{"compound": "ordered Rb0.5Na0.5MgF3", "space_group": "R3, #146", "system": "element: Na", "method": "r2SCAN, harmonic", "square root of the one-axis MSD of sodium atoms at 298 K calculated with the r²SCAN functional [Å]": 0.193}
{"compound": "Cd2HgPd", "space_group": "I4/mmm, #139", "method": "PBE", "computed VBM–CBM gap [eV]": 0.00}
{"compound": "BaRa2I3F3", "space_group": "Pmmn, #59", "method": "r²SCAN", "heat of formation [eV/atom]": -3.16}
{"compound": "ScAs", "space_group": "P6_3/mmc, #194", "method": "phonons alone in PBEsol, at 300 K", "electron mean free path λ (300 K) [nm]": 21.2}
{"compound": "RaMgC2O6", "space_group": "R-3m, #166", "method": "HSE06", "computed minimum direct band gap [eV]": 6.23}
{"compound": "V5Rb3O14", "space_group": "P31m, #157", "method": "r2SCAN+rVV10", "computed VBM–CBM gap [eV]": 2.43}
{"compound": "Pb4AsSe3", "space_group": "R-3m, #166", "method": "linear response in PBEsol", "electron-phonon coupling constant λ": 0.81}
{"compound": "SnHg2Se4", "space_group": "I-4, #82", "method": "r2SCAN+rVV10", "electron band mass [mₑ]": 0.09}
{"compound": "PtIr3Tc2", "space_group": "Amm2, #38", "method": "r²SCAN", "heat of formation [eV/atom]": -0.20}
{"compound": "BeNi2Si2", "space_group": "P-3m1, #164", "method": "r²SCAN", "magnetic moment [μB/atom]": 0.00}
{"compound": "Al6Zn2YP8", "space_group": "P3m1, #156", "method": "PBEsol, quasi-harmonic to first order", "orientationally averaged linear TEC α at T = 300 K (GGA-PBEsol) [ppm/°C]": 4.7, "mean linear CTE (300–1000 K, PBEsol) [ppm/°C]": 5.7, "Grüneisen γ (PBEsol, 300 K)": 0.68, "PBEsol temperature derivative of pressure at constant volume at 300 K [MPa/K]": 1.21}
{"compound": "Ag3KSe2", "space_group": "C2/m, #12", "method": "r2SCAN+rVV10", "electron density-of-states effective mass [mₑ]": 0.15, "lightest principal electron mass [mₑ]": 0.13, "electron effective mass in the heaviest direction [mₑ]": 0.21, "energy separation to the next conduction band at the CBM [eV]": 1.36, "hole DOS mass [mₑ]": 2.04, "m_h* along the lightest direction [mₑ]": 0.29}
{"compound": "AgYTe2", "space_group": "P3m1, #156", "method": "HSE06", "volume per atom [A^3/atom]": 32.0}
{"compound": "YHI2", "space_group": "P6_3/mmc, #194", "method": "r2SCAN+D4", "crystallographic density D_x [g/cm3]": 5.28, "energy relative to the most stable decomposition products [meV/atom]": -46}
{"compound": "PbTeI6", "space_group": "P312", "method": "HSE06", "computed VBM–CBM gap [eV]": 1.91}
{"compound": "ZrTl2S3", "space_group": "P2_1/m, #11", "method": "r2SCAN, averaged at 300 K", "average hole effective mass [mₑ]": 0.44}
{"compound": "Pt6Sr5K", "space_group": "P-6m2, #187", "method": "r2SCAN+rVV10", "crystallographic density D_x [g/cm3]": 8.36, "cohesive energy (E_coh) [eV/atom]": 4.65, "N(E_F) [per eV per atom]": 0.294}
{"compound": "In4LuP5S20", "space_group": "C2, #5", "method": "r²SCAN", "clamped-ion dielectric permittivity ε(∞)": 5.33}
{"compound": "PtBaH4", "space_group": "I4/mcm, #140", "method": "r2SCAN+rVV10", "computed VBM–CBM gap [eV]": 2.75}
{"compound": "Ba2Pd4Sb2Te", "space_group": "P-3m1", "method": "r²SCAN", "average C_abs/V of a small sphere in water (λ = 700–1350 nm) [μm² per μm³]": 9.4, "average C_abs/V of a small sphere in water (λ = 400–700 nm) [μm² per μm³]": 24.2}
{"compound": "GaPt2Mg", "space_group": "P4/mmm, #123", "method": "r²SCAN", "volume per atom [A^3/atom]": 15.1}
{"compound": "NiHfSb", "space_group": "Pnma, #62", "method": "r²SCAN", "heat of formation [eV/atom]": -0.54}
{"compound": "GaYGe", "space_group": "I4_1md, #109", "method": "r2SCAN, from the optical spectrum", "free-carrier plasma energy [eV]": 2.81}
{"compound": "Ti4ON3", "space_group": "R-3m, #166", "method": "anisotropic Eliashberg theory in r2SCAN", "anisotropic Eliashberg T_c (r2SCAN) [K]": 15.4}